DFT results

PBEsol ΔSCF on r2SCAN geometries run on zircon-type HfSiO4, pair made of a B-for-Si substitution and H at an interstitial site, charge 0, atom: B with 3 O at 1.39 to 1.41 Å, part of the defect (remark: such values missed their lab check, which had only other elements) finished: B 1s core-level binding energy shift relative to substitutional B on the Si site in charge state -1 = 0.37 eV
r2SCAN ΔSCF on r2SCAN+rVV10 geometries run on bare (0001) β-Si3N4, B atom (bonded to 4 H and B; 1.8 Å above the adsorbate-free surface's top heavy atom) of intact adsorbed B2H6, coverage 0.67 per nm² (remark: not checked against measurements; the surface is metastable, as it has a lower form; at best metastable, as a reacted form is lower) finished: B 1s core-level shift with respect to B bound to 4 H and another B in gaseous B2H6 = 0.09 eV, initial-state contribution to the B 1s core-level shift relative to B bonded to 4 H and B in gas-phase B2H6 = 2.06 eV, core-hole screening contribution to the B 1s binding energy shift with respect to B bound to 4 H and another B in gaseous B2H6 = -1.97 eV